DFT results

1. GaAs(100)-(2×2), ending in As dimers with one H each, etch step *Ga + *AsH + HCl(g) + H2O(g) → *Ga-Cl + *AsH-H + H2O(g) (HCl splitting its H-Cl bond over Ga and AsH, with H2O as the proton's relay), 1.28 nm² cell: r2SCAN+rVV10 new gallium–chlorine bond length in the product 2.44 Å, new arsenic–hydrogen bond length in the product 1.52 Å